Calculated properties

Task: estimate the r2SCAN+rVV10 result for the reaction GaCl3(g) → GaCl2* + Cl* (dissociative adsorption; GaCl2 goes to the In atom and Cl to the N atom) at two top atoms that face each other across a trough (bare In and bare N) on adsorbate-free InN(10-10) (in-plane supercell area 1.61 nm²) (remark: a carrier lies partly on the slab's underside).
Answer: Ga-In distance in the product between the atoms that were meant to bond 3.28 Å and Cl-N bond length of the newly formed bond in the product 1.79 Å